First-principles data

With ωB97X-D3(BJ), we obtain for gaseous AlH(CH3)Br a dipole moment of 1.99 D. Calculations on an O atom (bonded to 4 In; 2.52 Å from the defect) at interstitial H (charge -1; as H on metal; nearest metals In at 1.8 Å, In at 2.3 Å, In at 2.5 Å, In at 3.1 Å and In at 3.1 Å) in amorphous In-Zn mixed oxide with a molar In-to-Zn ratio of 5:1 with LAK on r2SCAN geometries (remark: such values missed their lab check; a learned potential made the glass; usually not the lowest form at this charge; includes a lasting rearrangement of the glass) yield a quadrupole coupling C_Q of ¹⁷O of -1.31 MHz. With DD-r2SCAN + one-dimensional multiphonon theory with HSE06 coupling, we obtain for the H_i–V_Ga center in GaAs (spin magnetic moments of 2 and 1 μB in charge states 0 and -1, respectively) (remark: the spin is unsure; from an extrapolated curve; near or past the s-wave limit, so it only shows fast capture; such values missed their lab check badly, and real capture can be far faster) a direct multiphonon capture cross-section at 300 K (hole capture at charge -1) of 2.6e-13 cm². Calculations on an O atom (bonded to 3 Ga and 1 Zn; 3.72 Å from the defect) at interstitial H (charge +1; as a hydroxyl; nearest metals Ga at 2.4 Å, Zn at 2.4 Å, Zn at 2.5 Å, Zn at 2.9 Å and Zn at 3.0 Å) in amorphous Ga-Zn mixed oxide with a molar Ga-to-Zn ratio of 1:2 with HSE06 on r2SCAN geometries (remark: such values missed their lab check; a learned potential made the glass; includes a lasting rearrangement of the glass; the sign means little, as η is near 1) yield a quadrupole coupling C_Q of ¹⁷O of -3.28 MHz. With DD-PBE0 on HSE06 geometries, we obtain for the H_i–Sc_Hf center in monoclinic HfO2 (charge +1, spin 1/2, about C1 symmetry, nucleus: Hf with 7 O at 2.05 to 2.21 Å, 2.19 Å from the atom with the most spin) (remark: the isotropic part lacks core polarization) an isotropic ¹⁷⁷Hf hyperfine coupling a of -15.8 MHz and an axial ¹⁷⁷Hf hyperfine coupling b (A∥ = a + 2b) of -0.74 MHz. Calculations on the vapor-phase abstraction reaction of SiCl(CH3)3 with oxygen atoms producing SiCl(CH2)(CH3)2 and OH with ωB97M-V//ωB97X-D3(BJ) yield a reaction enthalpy at 298 K of -3.4 kJ/mol, a Gibbs energy of reaction at 100 °C and 1 bar of -18.4 kJ/mol, a Gibbs energy of reaction at 200 °C and 1 bar of -22.5 kJ/mol, a Gibbs energy of reaction at 300 °C and 1 bar of -26.6 kJ/mol and a Gibbs energy of reaction at 400 °C and 1 bar of -30.7 kJ/mol. With RPBE//r2SCAN+rVV10, we obtain for the reaction Si2H5* → SiH2* + SiH3* (decomposition of an adsorbed fragment; the group's SiH3 moves to a surface Ge atom that is three or more bonds from its site, and its Si atom bonds to a surface Ge atom that is two bonds from its site) at the two atoms of one dimer (Ge-Si2H5 and Ge-H) on clean Ge(001)-(2×1) apart from the reaction site (2.56 nm² supercell) (remark: r2SCAN+rVV10 missed its lab check on barriers; a higher saddle may lie on the way; a lower path may exist; a state with two lone dangling bonds may have a lower, spin-polarized form; other bonds change too; the reference surface relaxed to a lower form) an activation barrier of 2.24 eV and a reverse barrier of 1.77 eV. With optB86b-vdW, we obtain for monolayer GaSe on a polar monolayer of α-In2Se3-type Al2Se3 (1×1 on 1×1 cells, the polar layer strained to fit, the polar layer's dipole towards GaSe, which lies on its fourfold side) (remark: not checked against measurements) a valence band maximum relative to the vacuum above of -4.952 eV and a conduction band minimum relative to the vacuum above of -4.007 eV. Calculations on Y on Hf's site next to Y on Hf's site in HfSiO4 (I41/amd) (charge 0, spin 1, about C2h symmetry, nucleus: O with 1 Si at 1.62 Å, 1 Hf at 2.10 Å and 1 Y at 2.33 Å, 2.88 Å from the atom with the most spin, mean of 4 alike) with PBEsol on HSE06 geometries yield an isotropic ¹⁷O hyperfine coupling a of -0.99 MHz, an axial ¹⁷O hyperfine coupling b (A∥ = a + 2b) of -3.16 MHz, a quadrupole coupling eQVzz/h of ¹⁷O of -2.94 MHz and a net spin on the atom (in its Voronoi cell) of 0.043 electrons. Calculations on the aqueous cleavage of the Si-O bond of Si(CH2CH2CF3)(CH3)2-OSiH3 (a cluster model of a silylated oxide or low-k film) by water (3 further explicit waters, in pure water, associative path) with LC-ωPBE-D3(BJ)/SMD//B3LYP-D4 (remark: this method missed its lab check) yield a Gibbs energy barrier at 25 °C (largest rise from the reactants or any minimum reached first) of 151.9 kJ/mol and a log10 of the Eyring rate per bond in s⁻¹ (25 °C, in pure water) of -13.8. With hybrid DFT (HSE06), we obtain for Cd on Si's site in α-quartz SiO2 (P3221) (charge +2, spin 2, about C2 symmetry, nucleus: Si with 4 O at 1.60 to 1.63 Å, 3.44 Å from the atom with the most spin, mean of 2 alike) (remark: a lower, rearranged state exists; the ground state is unsure) a net spin on the atom (in its Voronoi cell) of -0.001 electrons, a net p spin on the atom (in its PAW sphere) of -0.001 electrons and a net d spin on the atom (in its PAW sphere) of 0.001 electrons. Calculations on the reaction Ni(dmap)2* → Ni(dmap)* + dmap* on Al/Ni-terminated NiAl(110) precovered with 7.3 CH3 per nm² (1.64 nm² cell, dmap: 1-dimethylamino-2-propoxide) with r2SCAN+rVV10//rev-vdW-DF2 (remark: the same calculation in rev-vdW-DF2 missed its lab check on clean surfaces' barriers; only an estimate, as no saddle converged; DFT didn't follow the whole path) yield an activation barrier from the adsorbed reactant of 1.75 eV and an energy of the transition state relative to the gas-phase reactant of 0.91 eV. Calculations on an O atom (bonded to P of the surface) of reacted N2O (split into N2 (with no bond to the surface) and O (on P)) on bare InP (110) substrate (at a coverage of 0.68/nm²) with PBEsol ΔSCF on r2SCAN+rVV10 geometries (remark: not checked against measurements; other products may be lower) yield a core-level O 1s binding-energy shift (relative to O bonded to N in gaseous N2O) of -7.60 eV. Calculations on F_O in amorphous In-Zn oxide (In:Zn = 2:1) (average over sites) with hybrid DFT (HSE06) (remark: a learned potential made the glass; not checked against measurements; a lower hop is often missed; one hop doesn't show how mobile it is; the sites that gave a value needn't be typical) yield a lowest single-hop barrier (charge +1, F moves to another place) of 1.27 eV. With HSE06 on r2SCAN geometries, we obtain for a single interstitial Zn atom in a-Y2O3 (q = +2, cell-to-cell mean) (remark: not checked against measurements; a learned potential made the glass; a lower path may be missing; the glass settles at the lowest site, which raises the barrier) a barrier to migrate 10 Å from its lowest site of 3.49 eV. With DFT (r2SCAN), we obtain for an O atom (bonded to 2 Ga and 2 Zn; 2.98 Å from the defect) at an O vacancy (charge +2; the missing O was bonded to 3 Ga; nearest metals Ga at 2.1 Å, Ga at 2.1 Å, Ga at 2.6 Å, Ga at 2.8 Å and Zn at 2.9 Å) in amorphous Ga-Zn mixed oxide with a molar Ga-to-Zn ratio of 2:1 (remark: not checked against measurements; a learned potential made the glass; without the cell's charged background, about 0.2 eV higher per unit of positive charge; with the core hole its sign may differ) an initial-state O 1s binding-energy shift (relative to its element's mean in the defect-free film) of 0.49 eV and an initial-state O 1s binding-energy shift (relative to the same atom without the defect) of 0.22 eV.